Simulation summary

Formula & Space group & System & Theory & Median free path (heat carriers) [nm] & Median speed (heat carriers) [km/s] & Median lifetime (heat carriers) [ps] \\
\hline
Ge(SO4)2 & C2/c & at 300 K & r²SCAN+rVV10 & 13 & 2.6 & 4.9 \\